DFT results

- Al7BN8 (space group Cm), Nb incorporated on the Al sublattice, ordered alloy, Wyckoff position 4b, coordinated by 4 N at an average distance of 1.90 Å: r2SCAN Bader charge of the Nb atom in charge state +2 2.39 e, Bader charge of the Nb atom in charge state +1 2.07 e, Bader charge of the Nb atom in charge state -2 0.88 e